Calculated properties

At the r2SCAN on r2SCAN+rVV10 geometries level, a C atom (in C2H5Zn; bonded to 3 H and C) of the adsorbed product of the step ZnEt2 → ZnEt* + Et* on bare Mo(110) (coverage 0.89 per nm²) (remark: the product may have lower forms; a charge-transfer final state, so the main line may lie higher) shows a Bader charge of C (with the core hole, counting its charge) of -1.10 e and an adsorbate's gain of Bader electrons with the core hole (which overstates the charge transfer) of 0.56. According to PBE0-D3(BJ)//ωB97X-D3(BJ), the gas-phase dissociative electron attachment e⁻ + Si(O)Me → SiMe + O⁻ (remark: not checked against measurements) has a thermochemical threshold energy at 0 K of 4.64 eV. At the HSE06+D3(BJ)//r2SCAN+rVV10 level, a 4-atom Ti cluster adsorbed on Si(111) whose top Si atoms each carry one CH3 (lowest-lying isomer found, unreacted with the support) (remark: the same calculation in r2SCAN+rVV10 missed its lab check; a much lower form may have been missed; rests on an intact structure that is metastable against reacting with the surface; the program warned about an electronic state) shows a binding energy per atom against free atoms (positive if bound) of 1.62 eV and an energy to split into adsorbed clusters of 2 and 2 atoms of 0.20 eV. According to transition-state theory on ωB97M(2)//PBE0-D3(BJ), the gas-phase reaction PH2(OMe) → PH3 + HCHO (remark: not checked against measurements) has a log10 of the high-pressure rate constant in s⁻¹ (200 °C) of -22.5, a log10 of the high-pressure rate constant in s⁻¹ (300 °C) of -16.3 and a log10 of the high-pressure rate constant in s⁻¹ (400 °C) of -11.9. At the r²SCAN level, an O atom (bonded to 2 In, 1 Ga and 1 Zn; 3.48 Å from the defect) at an O vacancy (charge 0; the missing O was bonded to 2 In, 1 Ga and 1 Zn; nearest metals Ga at 1.6 Å, In at 1.8 Å, Zn at 2.3 Å, In at 2.7 Å and In at 3.5 Å) in amorphous mixed oxide of indium, gallium and zinc in the atomic proportions 5:1:6 (remark: such values missed their lab check; a learned potential made the glass) shows a quadrupole coupling C_Q of ¹⁷O of 2.55 MHz and a field-gradient asymmetry η of 0.73. According to r²SCAN, a Zn atom (bonded to 5 O; 3.68 Å from the defect) at an O vacancy (charge +2; the missing O was bonded to 2 In and 2 Ga; nearest metals Ga at 2.2 Å, In at 2.3 Å, Ga at 2.3 Å, In at 2.7 Å and Zn at 3.0 Å) in amorphous InGaZnO4 (remark: such values missed their lab check; a learned potential made the glass; includes a lasting rearrangement of the glass) has a quadrupole coupling C_Q of ⁶⁷Zn of 21.3 MHz and a field-gradient asymmetry η of 0.25. At the transition-state theory on optB88-vdW//r2SCAN+rVV10 level, MoCl5 adsorbed on a full inhibitor layer of hexafluoroacetylacetone (enol) (bound by Hhfac → C5HO2F6* + ½ H2; 2.0 per nm²), less one molecule per cell, on bare W(110) (1.48 nm² cell) (remark: not checked against measurements; with estimated vibrations) shows a Arrhenius activation energy of molecular desorption (400 °C) of 4.99 eV, a log10 of the rate constant of molecular desorption in s⁻¹ (250 °C) of -29.4, a log10 of the rate constant of molecular desorption in s⁻¹ (400 °C) of -18.7 and a log10 of the rate constant of molecular desorption in s⁻¹ (550 °C) of -11.9. According to r²SCAN, Co at the Σ19 (331)[1-10] symmetric tilt grain boundary in fcc Cu (substituting on the most open Cu site, one solute atom per 1.11 nm²) (remark: this method missed its lab check) has a segregation energy from a substitutional site in bulk Cu (negative if bound) of 0.04 eV. At the HSE06 on r2SCAN+rVV10 geometries level, t-phase ZrO2 (space group P42/nmc) with 6.25 cation% Ce (on a (001) polar-phase template at +1% epitaxial strain, in its own energetically favored orientation, one Zr30Ce2O64 quasirandom configuration) (remark: the same calculation in r2SCAN+rVV10 missed its lab check) shows an energy relative to the polar Pca21 film of 32.2 meV per formula unit. According to r2SCAN + T-matrix and Boltzmann transport, the point defect B_P in zinc-blende AlP (q = -2, defect density 1×10²⁰ cm⁻³, without phonon-carrier scattering) (remark: this method missed its lab check on dopants that give free carriers) has a lattice thermal conductivity at 300 K (with only the defect's mass change) of 89.2 W/(m K). According to RPA@PBEsol//r2SCAN+rVV10, TiCl4 on unpassivated, bare Ir(111) (molecular adsorption, coverage 0.98 nm⁻²) (remark: not checked against measurements) has an adsorption energy (negative if bound) of -2.04 eV. According to CCSD(T)//ωB97X-D3(BJ), the gas-phase dissociative electron attachment e⁻ + SiEt2Cl2 → SiEtCl2⁻ + C2H5 (remark: not checked against measurements) has a thermochemical threshold energy at 0 K of 1.62 eV. At the TASK level, V_O defect in the interface region of a-HfO2 on a-Al2O3 (distance to interface 2 = 1.7 Å, in a-HfO2, nearest neighbors 1 × Al, 2 × Hf) (remark: one site in one model; includes a wider rearrangement of the stack; the carrier is trapped on other atoms nearby; not converged with the cell's size; a lower structure may be missing; the same calculation in HSE06 missed its lab check) shows an effective correlation energy U (charge +1) of 1.06 eV. At the harmonic transition-state theory on r2SCAN+rVV10//rev-vdW-DF2 level, CH3OH(a) → CH3(a) + OH(a) on the Si-terminated (111) surface of TiSi2 with the C54 structure (remark: the same calculation in rev-vdW-DF2 missed its lab check on barriers; a structure isn't fully relaxed) shows a log10 of the forward rate constant in s⁻¹ (200 °C) of 5.4, a log10 of the forward rate constant in s⁻¹ (300 °C) of 7.0, a log10 of the forward rate constant in s⁻¹ (400 °C) of 8.1, a log10 of the backward rate constant in s⁻¹ (300 °C, per site at unit coverages) of -5.4 and a log10 of the reaction probability per collision from the gas (300 °C) of -5.0. At the r2SCAN-D4//PBE0-D3(BJ) level, gaseous VCl shows an energy of the broken-symmetry triplet relative to the quintet of 82.4 kJ/mol. According to r2SCAN+rVV10, one H2O molecule in amorphous SiOCN containing 11 atomic percent hydrogen (modeled as Si40O40N18C10H14) (guest stationary in the most stable position of one cell, its centre 1.89 Å from the nearest atom of the empty glass, nearest guest–host pair O–H at 1.82 Å) (remark: the glass is a bond-switching model; for the intact gas, which may also react with the glass) has a harmonic wavenumber of the guest with the glass held still (highest mode) of 3830 cm-1, a harmonic wavenumber of the guest with the glass held still (2nd highest mode) of 3610 cm-1, a harmonic wavenumber of the guest with the glass held still (3rd highest mode) of 1600 cm-1, a harmonic wavenumber of the guest with the glass held still (4th highest mode) of 540 cm-1, a harmonic wavenumber of the guest with the glass held still (5th highest mode) of 370 cm-1 and a harmonic wavenumber of the guest with the glass held still (6th highest mode) of 240 cm-1. At the HSE06 ΔSCF on r2SCAN geometries level, the point defect Ta_Mo in 2H-MoS2 (P63/mmc, #194) (2H polytype, at the measured lattice, charge -1, atom: S with 2 Mo at 2.41 Å and 1 Ta at 2.44 Å, 2.4 Å from the defect) (remark: such values missed their lab check, which had only other elements) shows a core-level S 2p binding-energy shift (relative to the perfect crystal) of -0.65 eV. According to transition-state theory on r2SCAN+rVV10, tricarbonyl(2,3-dimethylbutadiene)ruthenium adsorbed on a full inhibitor layer of trimethoxy(propyl)silane (bound by Si(nPr)(OMe)3 → SiC6H15O3* + ½ H2; 1.9 per nm²) on Ru(0001) (clean surface) (at a gas pressure of 10 Pa, in a 1.57 nm² simulation cell) (remark: not checked against measurements; with estimated vibrations) has a log10 of the equilibrium fractional coverage by the intact molecule, ignoring reactions (250 °C) of -9.9. At the r²SCAN level, Sb_O at the (0001) I1 stacking fault in ZnO (P63mc, #186) (net charge -1 e) (remark: not checked against measurements) shows a segregation energy (on the site nearest the fault plane, negative if bound, from the side of the polar fault on which the guest's energy is lower) of -0.057 eV and a segregation energy (on the lowest site near the fault, negative if bound, from the side of the polar fault on which the guest's energy is lower) of -0.082 eV. According to HISS, an O vacancy binding two H atoms in amorphous In-Ga-Zn-O (In:Ga:Zn = 1:4:1) (8 electron-trapping sites sampled, Fermi level at the CBM) (remark: a learned potential made the glass; not checked against measurements) has a share of sites whose stable charge is 0 of 88 % and a share of sites whose stable charge is +2 of 12 %. At the r2SCAN+rVV10 level, a loss peak (mostly the O-H stretch of OH bonded to Hf) in the infrared difference spectrum (after less before, reacting groups only, field normal to the surface, 20 cm-1 line width) of the step O-H* + MoO2Cl2 → O-MoO2Cl* + HCl on hydroxylated (-111)-oriented monoclinic HfO2 surface with 2.3 × 10¹⁴ terminal and 2.3 × 10¹⁴ bridging OH per cm² (supercell cross-section 1.3 nm²) (remark: not checked against measurements; the product may have lower forms) shows an infrared intensity lost (per cell, as that of one line of the same height) of 13 km/mol. At the transition-state theory on optB88-vdW//r2SCAN+rVV10 level, tricarbonyl(cycloheptatriene)molybdenum adsorbed on a full inhibitor layer of acetic acid (bound by AcOH → C2H3O2* + ½ H2; 5.6 per nm²) on bare TiN(100) slab (simulation cell cross-section 1.78 nm²) (remark: not checked against measurements; with estimated vibrations) shows a Arrhenius activation energy of molecular desorption (250 °C) of 0.63 eV, a log10 of the rate constant of molecular desorption in s⁻¹ (150 °C) of 10.4, a log10 of the rate constant of molecular desorption in s⁻¹ (250 °C) of 11.9 and a log10 of the rate constant of molecular desorption in s⁻¹ (350 °C) of 12.8. At the r²SCAN level, cerium-doped Hf0.5Zr0.5O2, monoclinic P21/c polymorph, 6.25% cation-site doping (on a (001) polar-phase template at +3% epitaxial strain, in its own energetically favored orientation, one Hf15Zr15Ce2O64 quasirandom configuration) (remark: not checked against measurements) shows a theoretical band gap (counting any defect levels) of 2.41 eV. At the transition-state theory on rev-vdW-DF2//r2SCAN+rVV10 level, the reaction MoO2Cl2 → MoO2Cl* + Cl* at a full inhibitor layer of (dimethylamino)trimethylsilane (bound by SiMe3(NMe2) → SiC5H14N* + ½ H2; 2.0 per nm²) on Co(0001) (clean surface) (at a gas pressure of 10 Pa, in a 1.47 nm² simulation cell) (remark: not checked against measurements; from a constrained structure, not a true saddle; the product can fall back, so it assumes a further step that takes 1 s; with estimated vibrations) shows a log10 of the net rate per site in s⁻¹, ignoring competing reactions (250 °C) of 3.0, a log10 of the net rate per site in s⁻¹, ignoring competing reactions (400 °C) of 2.4 and a log10 of the net rate per site in s⁻¹, ignoring competing reactions (550 °C) of 1.9. At the scalar-relativistic r2SCAN level, an isolated pair of neutral H and Ne atoms (lowest electronic state found, spin-unrestricted) shows an expectation value of S² (0.05 Å apart) of 0.75, an expectation value of S² (0.07 Å apart) of 0.75, an expectation value of S² (0.1 Å apart) of 0.75, an expectation value of S² (0.125 Å apart) of 0.75, an expectation value of S² (0.15 Å apart) of 0.75 and an expectation value of S² (0.2 Å apart) of 0.75. According to B3LYP-D4/C-PCM, the HF2⁻-induced splitting of the Hf–O bond in a water-solvated hafnium silicate cluster (HfF3-OSi(OH)3) (3 additional explicit waters, etchant concentration 1 mol/L, via initial coordination of the entering group to the metal) (remark: this method missed its lab check; the metal has fewer neighbors than in many solids, so may react far more easily than its film; the metal may hold too few waters; ωB97M-V's barriers on metals are below measured ones; forms with a further bridge, which can be much lower, were left out) has a Gibbs energy rise at 25 °C (between the two points that set ωB97M-V's barrier) of 56.3 kJ/mol. At the r2SCAN+rVV10//rev-vdW-DF2 level, Al(CH3)3(ads) + Ti(CH3)Cl3(ads) → Al(CH3)3Cl(ads) + Ti(CH3)Cl2(ads) on Al-terminated γ-TiAl(110) (remark: this method puts whole depositions too far uphill; the energy of spin polarization is rev-vdW-DF2's; the slab's lower magnetic state isn't used) shows a reaction energy (each species adsorbed separately) of 0.88 eV. According to ωB97X-D3(BJ), gaseous AsH2(OtBu) (name: (tert-butoxy)arsine) has a Hirshfeld charge on the As atom of 0.21 e, a Hirshfeld charge on each lone H on the central As of -0.03 e and a Hirshfeld charge on the tert-butoxo ligand of -0.15 e. According to r2SCAN with HSE06 band edges, the point defect W_Cu in Cu2O (Pn-3m, #224) (at the chemical-potential limit giving the lowest formation energy, Δμ(W) = -4.55 eV, Δμ(Cu) = 0 eV (elemental references)) (remark: not checked against measurements) has a formation energy with Fermi level at valence band top (charge +2) of 5.71 eV, a formation energy with Fermi level at valence band top (charge +1) of 5.44 eV, a formation energy with Fermi level at valence band top (charge 0) of 6.66 eV, a formation energy with Fermi level at valence band top (charge -1) of 8.08 eV and a formation energy with Fermi level in mid gap of 6.46 eV. At the r2SCAN-D4//ωB97X-D3(BJ) level, gaseous SnH3 (name: tin trihydride) (remark: not checked against measurements) shows a vertical ionization energy of 8.51 eV, an adiabatic ionization energy of 7.75 eV, a vertical electron affinity of 1.24 eV, an adiabatic electron affinity of 1.84 eV and an anion vertical detachment energy of 2.24 eV. At the vdW-DF2 level, HCl adsorbate on a clean ZrN(100) substrate (coverage 0.73 per nm², reacted: split into Cl (on Zr) and H (on Zr), 1 Cl-H bond opened) (remark: the same calculation in r2SCAN+rVV10 missed its lab check) shows a reactive adsorption energy from the gas (negative if exothermic) of -2.85 eV. According to rev-vdW-DF2 with HSE06 band edges, the point defect Cl_i in trigonal LiNbO3 (chemical potentials referenced to the elemental phases) (remark: a lower state may be missing; the guest may have taken a host atom's site; not checked against measurements) has a formation energy with Fermi level in mid gap of 3.31 eV and a most stable charge with Fermi level in mid gap of 1 e.